First-principles data

- tetragonal Tl2MnSiS4 (space group I-42m, tetragonal), with the lattice vectors of Tl2MnSiSe4: HSE largest local magnetic moment (spin contribution) 4.557 Bohr magnetons